Simulation summary

formula & symmetry & method & result \\
\hline
BaCs2F6Hg & Fm-3m, no. 225 & r2SCAN shifted to the HSE06 gap & E_onset (direct absorption, α = 10/μm) 5.95 eV; direct-transition absorption coefficient α(589 nm) 0.00 per μm; ideal solar cell efficiency η (thickness L = 0.5 μm, direct absorption) 0.0 % \\
Ag2PdSn4 & C2/m, no. 12 & DFT-r2SCAN & minimum Pd–Sn interatomic distance 2.69 Å; closest Ag–Ag contact distance 2.85 Å \\
ordered Mg0.75Zn0.25Se & P-43m, no. 215 & DFT-HSE06 & calculated min. direct gap 3.25 eV; calculated band gap including spin-orbit coupling 3.12 eV; calculated minimum direct band gap with spin-orbit coupling 3.12 eV \\
BTaTi & Cmcm, no. 63 & DFT-r2SCAN & imaginary part of the interband dielectric function at 0.5 eV 31; imaginary part of the interband dielectric function at 0.75 eV 29; imaginary part of the interband dielectric function at 1 eV 25; imaginary part of the interband dielectric function at 1.25 eV 20; imaginary part of the interband dielectric function at 1.5 eV 18; imaginary part of the interband dielectric function at 2 eV 18 \\
CaO7U2 & R-3m, no. 166 & DFT-r2SCAN & atomic volume 12.8 A^3/atom \\
Ba6SrMg5 & Immm & DFT-r2SCAN & reflectance trough wavelength 480 nm; R_min at the reflectivity dip 44 % \\
ordered Hg0.5Zn0.5Se & Cm, no. 8 & r2SCAN+rVV10 & elastic constant C46 6.6 GPa \\
F7Li4Tl & F-43m, no. 216 & r2SCAN with spin–orbit coupling & spin-splitting energy ΔE (VB) 0.00 meV; spin splitting ΔCB 0.00 meV \\
CsH6Rb5 & C2/m, no. 12 & r2SCAN+rVV10 shifted to the HSE06 gap & E_onset (direct absorption, α = 1/μm) 3.73 eV; calculated optical absorption onset relative to Eg 0.01 eV; E_onset (direct absorption, α = 10/μm) 3.99 eV; direct-transition absorption coefficient α(589 nm) 0.00 per μm; ideal solar cell efficiency η (thickness L = 0.5 μm, direct absorption) 0.5 % \\
Ge2In2Sr3 & Immm, no. 71 & DFT-r2SCAN & L* 72; CIELAB a* -2; CIELAB yellow-blue coordinate b* -4; CIE 1976 a,b chroma 4 \\
Rb2CaH4 & I4/mmm & DFT-r2SCAN & mh* (ab plane) 1.8 m_e; m*h,∥c 4.0 m_e \\
In2La5Ni & Pbam, no. 55 & DFT-r2SCAN & ħω_p (intraband, unscreened) 1.92 eV; lowest principal unscreened plasma frequency 1.78 eV; position of the lowest plasmon resonance 11.70 eV; localized surface plasmon resonance quality factor −ε1/ε2 at 633 nm 0.12; solar energy absorption of an opaque layer 41 %; T_vis of a 10 nm film 26 % \\